Simulation summary

Compound & Case & Method & Remark & Isotropic component of the aluminum-27 hyperfine interaction [MHz] & ²⁷Al dipolar hyperfine coupling b (A∥ = a_iso + 2b) [MHz] \\
\hline
2H-aluminum nitride & B atom occupying an Al lattice site next to a C atom occupying a N lattice site, charge +2, spin 1/2, about Cs symmetry, nucleus: Al with 3 N at 1.85 to 1.89 Å and 1 C at 2.33 Å, 2.33 Å from the atom with the most spin, mean of 2 alike & r2SCAN on HSE06 geometries & the isotropic part lacks core polarization & 18.6 & 7.06 \\
alpha-aluminium oxide & C atom occupying an Al lattice site next to a Hf atom occupying an Al lattice site, charge +1, spin 1/2, about C3 symmetry, nucleus: Al with 6 O at 1.82 to 2.14 Å, 3.19 Å from the atom with the most spin, mean of 3 alike & PBEsol on HSE06 geometries & this charge is never the stable one; the isotropic part lacks core polarization & 17.1 & 1.50 \\